Simulation summary

crystal & space group & case & experiment & functional & remark & result \\
\hline
Ca3Zn3BiAs2H3 & R3 & - & - & PBEsol & - & hole mass (harmonic mean over directions) 0.383 m_e; shear modulus (Hill average) 34.25 GPa; Young's modulus (Hill average) 84.70 GPa; elastic constant C11 125.2 GPa; elastic constant C12 45.22 GPa \\
rhombohedral CuAlSi$_{2}$O$_{6}$ & R32, #155 & - & - & PBEsol & doubtful & hole mass (harmonic mean over directions) 2.933 m_e \\
triclinic Sn$_{3}$Se$_{3}$S$_{2}$Te & P1, #1 & - & - & r2SCAN+rVV10 & - & hole mass (harmonic mean over directions) 0.738 m_e \\
rhombohedral ordered Mg$_{0.5}$Zn$_{0.5}$O & R3m, #160 & under biaxial strain of -1% in the (0001) plane & - & PBEsol & doubtful & hole mass (harmonic mean over directions) 0.720 m_e \\
orthorhombic MgHg$_{2}$Te$_{3}$ & Cmc2$_{1}$, #36 & - & - & TM & - & hole mass (harmonic mean over directions) 0.191 m_e \\
monoclinic InGaBP$_{3}$ & Cm, #8 & - & - & r2SCAN & - & hole mass (harmonic mean over directions) 0.239 m_e \\
Cu2CaGeS2Te2 & Fmm2 & - & - & r2SCAN & doubtful & hole mass (harmonic mean over directions) 0.516 m_e \\
monoclinic ordered In$_{0.25}$Ga$_{0.75}$Sb$_{0.25}$As$_{0.75}$ & Pm, #6 & - & - & r2SCAN & doubtful: the gap is so narrow that the bands may be inverted & hole mass (harmonic mean over directions) 0.052 m_e \\
rhombohedral CsNa$_{2}$Au$_{3}$Bi$_{2}$ & R$\bar{3}$m, #166 & - & - & LAK & doubtful: it relaxed to a cell whose proportions differ from the given one's by over 8% & hole mass (harmonic mean over directions) 0.265 m_e \\
BiAs2PS6 & Pm & - & - & rVV10 & doubtful: two programs disagree under rVV10 & hole mass (harmonic mean over directions) 1.469 m_e \\
monoclinic Mg$_{2}$ZnCd$_{3}$Se$_{2}$Te$_{4}$ & C2, #5 & - & - & r2SCAN & - & hole mass (harmonic mean over directions) 0.323 m_e; highest zone-centre vibration of the computed cell 271.8 cm⁻¹; energy of mixing from MgZn2SeTe2 and MgCd2SeTe2 in the Imm2 structure 1.538 meV/atom \\
monoclinic AuGaSeS & C2, #5 & - & - & PBEsol & - & hole mass (harmonic mean over directions) 0.574 m_e; shear modulus (Hill average) 10.11 GPa; Young's modulus (Hill average) 27.42 GPa; highest zone-centre vibration of the computed cell 356.2 cm⁻¹; energy of mixing from AuGaSe2 and AuGaS2 in the I-42m structure -1.906 meV/atom; Poisson's ratio (Hill average) 0.356 \\
monoclinic InGaAlN$_{3}$ & Cm, #8 & - & - & PBEsol & doubtful & hole mass (harmonic mean over directions) 0.390 m_e \\
monoclinic ordered BaGa$_{2}$Te$_{1.5}$Se$_{2.5}$ & Pm, #6 & - & - & LDA & - & hole mass (harmonic mean over directions) 0.683 m_e; energy of mixing from BaGa2Te4 and BaGa2Se4 in the Cccm structure 10.22 meV/atom \\
Y2SeS2 & C2/c & - & - & r2SCAN & doubtful & hole mass (harmonic mean over directions) 0.831 m_e \\
tetragonal CdIn$_{2}$S$_{4}$ & I$\bar{4}$, #82 & using the CdGa$_{2}$S$_{4}$ cell parameters & unstrained CdIn2S4 (Fd-3m): hole mass = 0.3 m_e & LDA & - & hole mass (harmonic mean over directions) 0.273 m_e \\
tetragonal ScZrTaO$_{6}$ & P4$_{2}$nm, #102 & - & - & r2SCAN & - & hole mass (harmonic mean over directions) 2.033 m_e \\
HgHfF6 & R-3 & - & - & PBEsol & doubtful & hole mass (harmonic mean over directions) 1.153 m_e \\
Mg4Zn2S4TeSe & Cm & - & - & HSE06 & - & hole mass (harmonic mean over directions) 0.675 m_e; shear modulus (Hill average) 21.80 GPa; Young's modulus (Hill average) 58.02 GPa; highest zone-centre vibration of the computed cell 349.2 cm⁻¹; energy of mixing from Mg2ZnS2Se and Mg2ZnS2Te in the Cmc21 structure 4.317 meV/atom; Poisson's ratio (Hill average) 0.331 \\
tetragonal AgAsF$_{4}$ & P4/mmm, #123 & - & - & TASK & doubtful & hole mass (harmonic mean over directions) 7.472 m_e \\
orthorhombic ordered K$_{0.5}$Rb$_{0.5}$AgO$_{2}$ & Amm2, #38 & - & - & r2SCAN+D4 & doubtful & hole mass (harmonic mean over directions) 5.003 m_e \\
trigonal SrIrO$_{6}$I & P312, #149 & - & - & r2SCAN & - & hole mass (harmonic mean over directions) 2.644 m_e \\
tetragonal Ca$_{4}$BiSeSI & I$\bar{4}$m2, #119 & - & - & HSE06 & - & hole mass (harmonic mean over directions) 0.446 m_e \\
orthorhombic Cs$_{2}$CdS$_{2}$ & Ibam, #72 & - & - & r2SCAN+D3(BJ)-ATM & doubtful & hole mass (harmonic mean over directions) 2.034 m_e \\
Bi3SbTe4Br4 & Cm & - & - & rVV10 & - & hole mass (harmonic mean over directions) 0.911 m_e; shear modulus (Hill average) 8.82 GPa; Young's modulus (Hill average) 23.21 GPa; highest zone-centre vibration of the computed cell 156.6 cm⁻¹; energy of mixing from SbTeBr and BiTeBr in the P21/m structure -0.582 meV/atom; Poisson's ratio (Hill average) 0.315 \\
ZnPb2HgS4 & P-42m & - & - & HLE16 & - & hole mass (harmonic mean over directions) 1.020 m_e \\
tetragonal AgCd$_{2}$AlTe$_{4}$ & I$\bar{4}$2m, #121 & - & - & r2SCAN+D3(BJ)-ATM & - & hole mass (harmonic mean over directions) 0.328 m_e \\
cubic LiHfRhSn & F$\bar{4}$3m, #216 & - & - & LDA & doubtful & hole mass (harmonic mean over directions) 0.639 m_e \\
tetragonal ordered Cs$_{0.5}$Rb$_{1.5}$N$_{3}$I & P4, #75 & - & - & HSE06 & - & hole mass (harmonic mean over directions) 1.353 m_e; energy of mixing from Rb2N3I and Cs2N3I in the P4/mbm structure 2.821 meV/atom \\
MgCu2SnSe4 & I-4 & - & - & r2SCAN & doubtful: the gap is so narrow that the bands may be inverted & hole mass (harmonic mean over directions) 0.222 m_e \\
hexagonal KLaS$_{2}$ & P6$_{3}$/mmc, #194 & - & - & BEEF-vdW & - & hole mass (harmonic mean over directions) 1.685 m_e; shear modulus (Hill average) 21.36 GPa; Young's modulus (Hill average) 53.75 GPa; elastic constant C11 75.99 GPa; elastic constant C12 25.07 GPa \\
rhombohedral Pb$_{4}$SnSTe$_{4}$ & R3m, #160 & - & - & PBEsol & - & hole mass (harmonic mean over directions) 0.101 m_e; shear modulus (Hill average) 28.33 GPa; Young's modulus (Hill average) 70.92 GPa; elastic constant C11 84.05 GPa; elastic constant C12 22.84 GPa \\